We ran DFT-r2SCAN on Sc2InGaO6 (space group R3) and found that its m_e* is 0.41 m0. We ran DFT-PBE on Ba2Se3S (space group P1) (remark: doubtful) and found that its m_e* is 0.22 m0. We ran mBJ on Tl3InS4 (space group I422) and found that its m_e* is 0.36 m0. When NbCu3Se2S2 (space group Cmm2) is calculated with r2SCAN+D3(BJ)-ATM (remark: doubtful), the m_e* is 1.10 m0. We ran r2SCAN+D3(BJ) on a nanosheet of Cu2SO4 (space group Fddd) (1-layer) and found that its m_e* is 0.89 m0. When Sc4O3Se3 (space group R32) is calculated with DFT-PBE, the m_e* is 2.10 m0. When ordered Cd0.5Zn0.5Se0.375Te0.625 (space group Pm) is calculated with DFT-PBEsol, the m_e* is 0.06 m0. We ran PBE+D3 on a nanosheet of Sb2SSeTe (space group P21/m) (2 ML) and found that its m_e* is 0.12 m0. We ran optB86b-vdW on a nanosheet of ordered GaTe0.5Se0.5 (space group P-3m1) (1-layer) and found that its m_e* is 0.15 m0. When a nanosheet of ordered Sn0.5Ge0.5S2 (space group P2/m) (1-layer) is calculated with DFT (LDA) (remark: doubtful), the m_e* is 0.41 m0. When Al3GaScYN6 (space group C2) is calculated with DFT-PBE (remark: doubtful), the m_e* is 0.47 m0. We ran r2SCAN+D3(BJ) on Sb6SSe2Te6 (space group Cm) and found that its m_e* is 0.20 m0. When ordered Cd0.5Zn0.5Al0.5Ga1.5O4 (space group R3m) is calculated with PBEsol+U, the m_e* is 0.25 m0. We ran r2SCAN+rVV10 on TiCaO3 (space group R-3) (remark: doubtful) and found that its m_e* is 2.83 m0. We ran GLLB-SC on a nanosheet of CuI (space group P4/nmm) (3 ML) and found that its m_e* is 0.27 m0. We ran mBJ on CsKAg2O2 (space group Immm) and found that its m_e* is 0.61 m0. We ran DFT-PBE on ordered In1.5Al0.5O3 (space group R3) and found that its m_e* is 0.18 m0. We ran DFT-PBE on BaSrZr2O6 (space group Cmcm) and found that its m_e* is 0.61 m0. We ran DFT-r2SCAN on SnSi2GeO8 (space group P1) and found that its m_e* is 0.61 m0. We ran DFT-PBE on ordered Sn0.0625Ge0.3125Si0.625 (space group P1) (remark: doubtful) and found that its m_e* is 0.22 m0. When MoSeTe (space group P-3m1) is calculated with rev-vdW-DF2, the m_e* is 0.58 m0. We ran DFT-PBEsol on ordered Sc0.5In0.25Al0.125Ga0.125N (space group Fmm2) (remark: doubtful) and found that its m_e* is 0.75 m0. We ran r2SCAN+D3(BJ) on ordered In0.25Ga0.75Se (space group P21/m) and found that its m_e* is 0.14 m0. When Sc9Ga2YN12 (space group C2/m) is calculated with DFT-PBE (remark: doubtful), the m_e* is 0.25 m0.